PET-OMat-S (machine-learned potential) run on Sn3Ge5S2Se4Te2 [I4mm, no. 107] finished: max. Γ phonon freq. (computed cell) = 257.5 cm-1
SevenNet-l3i5+D3(BJ) (machine-learned potential) run on TiSiO4 [P63mc] finished: max. Γ phonon freq. (computed cell) = 1071 cm-1
rVV10 run on CoMg4 [Pm-3m, no. 221] finished: max. Γ phonon freq. (computed cell) = 383.5 cm-1, Poisson's ratio (Hill) = 0.363
MACE-MPA-0 (machine-learned potential) run on Cs3TaS2Se2 [Fmm2, no. 42] finished: max. Γ phonon freq. (computed cell) = 404.9 cm-1
PET-OMat-S (machine-learned potential) run on AgNiPd3Sn [R3m, no. 160] finished: max. Γ phonon freq. (computed cell) = 311.7 cm-1
GGA-PBEsol run on YScTa2O8 [P2] finished: max. Γ phonon freq. (computed cell) = 810.3 cm-1, median photon energy hν for optical transitions = 7.755 eV, mixing energy relative to YTaO4 and ScTaO4 in the P2/c structure = 21.51 meV per atom
GGA-PBEsol run on NaBaSr3Ta3O12 [R-3m, no. 166] finished: max. Γ phonon freq. (computed cell) = 852.8 cm-1
PET-OMAD-S (machine-learned potential) run on CsCuCdSeS [C2/m, no. 12] finished: max. Γ phonon freq. (computed cell) = 388.5 cm-1